Simulation summary

- CaNi2Sn2O7 [I4/mmm, no. 139]: HSE06 (remark: not the ground state) computed band gap 2.82 eV